First-principles data

Calculations on the (001) surface of CrB (Cmcm) (8.7 Å film) with r2SCAN (remark: doubtful: it includes the strain energy of another functional's geometry) yield a surface formation energy of 3.66 J m-2.

With PET-OMat-S (machine-learned potential), we obtain for the (010) surface of CoMnSi (Pnma, orthorhombic) (3.5 Å film) a surface formation energy of 2.23 J m-2.

With PBEsol, we obtain for the (11-20) surface of In2NP (P3m1, trigonal) (9.5 Å film) a surface formation energy of 0.45 J m-2.

With rVV10, we obtain for the (0001) surface of tantalum digermanide (TaGe2) (P6_222, hexagonal) (11.2 Å film) (remark: doubtful: it includes the strain energy of another functional's geometry) a surface formation energy of 1.69 J m-2.

With revPBE, we obtain for the (111) surface of fluorite-type lutetium dihydride (8.7 Å film) (remark: doubtful: it includes the strain energy of another functional's geometry) a surface formation energy of 0.73 J m-2.

Calculations on the (110) surface of CuAl (P4/mmm, tetragonal) (7.9 Å film) with PBEsol yield a surface formation energy of 1.27 J m-2.

With r2SCAN, we obtain for the (110) surface of IrRuGeSi (P4mm, tetragonal) (6.2 Å film) a surface formation energy of 1.34 J m-2.

With PBE, we obtain for the (11-20) surface of FeZnTe2 (P-3m1, trigonal) (6.3 Å film) (remark: doubtful: it includes the strain energy of another functional's geometry) a surface formation energy of 0.47 J m-2.

Calculations on the (110) surface of chalcopyrite CuGaS2 (I-42d) (7.5 Å film) with PET-OMat-S (machine-learned potential) yield a surface formation energy of 0.42 J m-2.

Calculations on the (11-20) surface of ZrHfSe4 (R-3m, rhombohedral) (9.9 Å film) with PBEsol yield a surface formation energy of 0.02 J m-2.

With PBEsol, we obtain for the (100) surface of W3GeSi5 (Fmm2, orthorhombic) (4.6 Å film) a surface formation energy of 2.37 J m-2.

With SCAN, we obtain for the (11-20) surface of Ga2AlAsSb2 (P3m1) (8.5 Å film) (remark: doubtful: it includes the strain energy of another functional's geometry) a surface formation energy of 0.58 J m-2.